RhIr2InB in P4/mmm was studied in DFT-r2SCAN, where its real part of the relative permittivity at 633 nm equals 8.2 and its ε2 at 633 nm equals 30. Within DFT-r2SCAN, Y8SiP3Se4 in R-3m is found to have a real part of the relative permittivity at 633 nm of 4.7 and an ε2 at 633 nm of 5.5. Within DFT-r2SCAN, Ba2Zr6O13 in C2/m is found to have a real part of the relative permittivity at 633 nm of 3.5 and an ε2 at 633 nm of 0.60. CaPt2ZnAl in I-4m2 was studied in DFT-r2SCAN, where its real part of the relative permittivity at 633 nm equals -7.4 and its ε2 at 633 nm equals 15. Within r²SCAN+rVV10, Au4Bi3Sb in Pm-3m is found to have a real part of the relative permittivity at 633 nm of -22 and an ε2 at 633 nm of 28. ZrTa2W in P4/mmm was studied in DFT-r2SCAN, where its real part of the relative permittivity at 633 nm equals -1.2 and its ε2 at 633 nm equals 22. Within DFT-r2SCAN, LaNi2Cu in R-3m is found to have a real part of the relative permittivity at 633 nm of -3.1 and an ε2 at 633 nm of 22. Within DFT-r2SCAN, Ag2Zn in C2/m is found to have a real part of the relative permittivity at 633 nm of -19 and an ε2 at 633 nm of 5.6.